Computed values

GGA-PBEsol gives stishovite (silicon(IV) oxide) (P42/mnm) an energy relative to the Ama2 structure of 61.96 meV/atom.